{"formula": "bare Pt(111)", "case": "reaction butanal → C4H7O* + H* (by C-H scission), 1.07 nm² cell", "xc": "rev-vdW-DF2//r2SCAN+rVV10", "remark": "not checked against measurements; its electronic state is in doubt", "E(adsorbed products) − E(separated reactants) [eV]": -1.45}
{"formula": "elementary step CH3NC(CH3)(O)NCH3* → Me-amd* + O* on Ru(10-15) (Me-amd = N,N'-dimethylacetamidinate)", "case": "Me-amd: N,N'-dimethylacetamidinate", "xc": "rev-vdW-DF2", "remark": "not checked against measurements", "reaction energy with each species adsorbed separately [eV]": -1.36}
{"formula": "the reaction Al(C2H5)2Br* → Al(C2H5)Br* + C2H5* on Al/Sc-terminated Al3Sc(111)", "xc": "rev-vdW-DF2", "remark": "this method puts whole depositions too far uphill", "reaction energy with each species adsorbed separately [eV]": -0.09}
{"formula": "surface decomposition of SiHI2* to SiHI* + I* on the Si termination of tetragonal-phase WSi2(112)", "xc": "RPBE//rev-vdW-DF2", "remark": "not checked against measurements", "reaction energy with each species adsorbed separately [eV]": -0.49}
{"formula": "amorphous HfO2 with 6.7×10¹⁴ OH/cm²", "case": "reaction C6H15OSi* + H* → C6H16OSi at a full inhibitor layer of butyl(dimethylamino)dimethylsilane (bound by SiMe2(nBu)(NMe2) + H* → SiC6H15* + C2H7N; 2.5 per nm²), in-plane cell area 1.19 nm²", "xc": "rev-vdW-DF2//r2SCAN+rVV10", "remark": "r2SCAN+rVV10 missed its lab check on layers' densities and losses; one patch of a glass that a learned potential made", "heat of reaction at the DFT energy level (ΔE), to adsorbed products [eV]": 0.20}
{"formula": "amorphous Si2N2O with 1.7 NH2, 3.4 OH and 3.4 NH per nm²", "case": "reaction aniline → NHPh* + H* (by N-H scission, opening one of the surface's Si-N bonds), 1.18 nm² cell", "xc": "rev-vdW-DF2//r2SCAN+rVV10", "remark": "not checked against measurements; its edge-sharing tetrahedra may be unusually reactive; one patch of a glass that a learned potential made; the slab has a lower form", "E(adsorbed products) − E(separated reactants) [eV]": -0.67}
{"formula": "reaction Ti(N(CH3)2)2Cl2* + Al* → Ti(N(CH3)2)2Cl* + AlCl* on Al-terminated Al3Ti(110)", "xc": "optB88-vdW//rev-vdW-DF2", "remark": "this method puts whole depositions too far uphill", "reaction energy with each species adsorbed separately [eV]": -0.13}
{"formula": "surface reaction Mo(NH2)F5(ads) → Mo(HF)(NH)F4(ads) on Mo/N-terminated β-Mo2N(001)", "xc": "r2SCAN+rVV10//rev-vdW-DF2", "remark": "this method puts whole depositions too far uphill; may include the slab's own magnetism; a bond is so stretched that an adsorbate may be little more than its pieces", "reaction energy with each species adsorbed separately [eV]": 1.53}
{"formula": "bare C54-TiSi2(001)", "case": "etch step ClF3(g) → ClF (near the surface, with no covalent bond to it) + F (on 1 Si and 1 Ti) + F (on 1 Ti) (ClF3 breaking its Cl-F bond), 1.57 nm² slab cell", "xc": "rev-vdW-DF2//r2SCAN+rVV10", "remark": "not checked against measurements; the surface is metastable, as it has a lower form", "reaction energy ΔEr from the isolated reactants to the product [eV]": -7.40}
{"formula": "Si-H/NH-terminated β-Si3N4(0001) (6.0 and 6.0 nm⁻², respectively)", "case": "reaction N-H* + RuO4 → N-RuO3(OH)*, in-plane cell area 1.50 nm²", "xc": "rev-vdW-DF2//r2SCAN+rVV10", "remark": "not checked against measurements", "E(adsorbed products) − E(separated reactants) [eV]": 0.88}
{"formula": "methylated amorphous SiO2 (a model of SiOCH), with 2.8 Si-CH3 and 1.4 OH per nm²", "case": "reaction [C2H3O2]* + Ru(EtCp)(dmpd) → dmpd* + [C2H3O2]Ru(EtCp) (Ru(EtCp)(dmpd) = (2,4-dimethylpentadienyl)(ethylcyclopentadienyl)ruthenium) at a full inhibitor layer of acetic acid (bound by AcOH + OH* → C2H3O2* + H2O; 0.7 per nm²), 1.45 nm² cell", "xc": "ωB97M-V//r2SCAN+rVV10", "remark": "not checked against measurements; one patch of a glass that a learned potential made; the slab may have a lower form", "E(adsorbed products) − E(separated reactants) [eV]": 0.65, "overall reaction energy, separated reactants to separated products [eV]": 1.98}
{"formula": "the reaction TiCpCl3* + H* → TiCl3* + CpH* on Al-terminated γ-TiAl(110)", "xc": "RPBE//rev-vdW-DF2", "remark": "this method puts whole depositions too far uphill; may include the slab's own magnetism", "reaction energy with each species adsorbed separately [eV]": 0.59}
{"formula": "the reaction CH3CNHCH2* → CH3CNHCH* + H* on Ir(111)", "xc": "RPBE//rev-vdW-DF2", "remark": "not checked against measurements", "reaction energy with each species adsorbed separately [eV]": -0.11}
{"formula": "SiH2Br(ads) → SiH2(ads) + Br(ads) on the Mo(321) surface", "xc": "RPBE//rev-vdW-DF2", "remark": "not checked against measurements", "reaction energy with each species adsorbed separately [eV]": -1.51}
{"formula": "elementary step Co(PF3)2* + * → Co(PF3)* + PF3* on Co(0001)", "xc": "r2SCAN+rVV10//rev-vdW-DF2", "remark": "this method puts whole depositions too far uphill; a bond is so stretched that an adsorbate may be little more than its pieces; a ligand is bound by another atom than usual", "reaction energy with each species adsorbed separately [eV]": -0.13}
{"formula": "reaction ring-C6* → chain-C6* on Si-terminated IrSi(011) (axes b < a < c)", "case": "chain-C6: a chain of bare carbon atoms, ring-C6: a ring of bare carbon atoms", "xc": "r2SCAN+rVV10//rev-vdW-DF2", "remark": "not checked against measurements", "reaction energy with each species adsorbed separately [eV]": 0.01}